Computed values

## Cs2LiVS4 in Fddd
DFT-r2SCAN results
net moment: 0.00 μB per atom

## Ta3W5ReRu in P4mm
DFT-PBE results
net moment: 0.00 μB per atom

## MgZr2N2I4 in C2/m
r2SCAN+rVV10 results
net moment: 0.00 μB per atom

## cubic MgPtTe in F-43m
DFT-r2SCAN results
net moment: 0.00 μB per atom